## orthorhombic VCoSi (space group Pnma), (001)-plane biaxial strain: +1%, cell clamped out of plane
DFT (PBE) results
average nearest-neighbor distance: 2.347 Å
minimum first-shell distance around Co: 2.257 Å
largest Co–ligand distance in the first coordination shell: 2.295 Å

## TaMoS4, sheet
DFT (PBEsol) results
average nearest-neighbor distance: 2.415 Å
thickness excluding van der Waals radii: 3.116 Å
lattice parameter a: 3.233 Å
lattice parameter b: 5.606 Å
⟨d_NN⟩ (Ta site, 6-fold coordination): 2.441 Å

## Bi₂SSeTe, two-dimensional crystal, biaxially strained in plane by -1.5%
DFT (PBEsol) results
average nearest-neighbor distance: 2.867 Å
thickness excluding van der Waals radii: 7.254 Å
minimum first-shell distance around Te: 3.195 Å
largest Te–ligand distance in the first coordination shell: 3.195 Å

## NiAs-type MoN, (112̄0)-plane biaxial strain: +2.25%, cell clamped out of plane
r2SCAN meta-GGA results
average nearest-neighbor distance: 2.207 Å
minimum first-shell distance around N: 2.207 Å
largest N–ligand distance in the first coordination shell: 2.213 Å

## rhombohedral Y₃Sc₃GaN₇ (space group R3m), with the lattice vectors of Y₃Sc₃InN₇
DFT (PBE) results
average nearest-neighbor distance: 2.335 Å
⟨d_NN⟩ (Ga site, 6-fold coordination): 2.275 Å

## TaNb2W4Al (space group P4/mmm), +3.6% biaxial strain in the (110) plane, other dimensions held
r2SCAN meta-GGA results
average nearest-neighbor distance: 2.835 Å
minimum first-shell distance around Al: 2.883 Å
largest Al–ligand distance in the first coordination shell: 2.883 Å

## monoclinic Ga₃Al₃N₂P₄ (space group Cm), (010)-plane biaxial strain: +1.6%, cell clamped out of plane
DFT-LDA results
average nearest-neighbor distance: 2.114 Å
minimum first-shell distance around P: 2.264 Å
largest P–ligand distance in the first coordination shell: 2.470 Å

## monoclinic TaBiP₂O₁₀ (space group Pm), with the lattice vectors of TaBiV₂O₁₀
DFT (PBE) results
average nearest-neighbor distance: 1.733 Å
⟨d_NN⟩ (P site, 2-fold coordination): 1.516 Å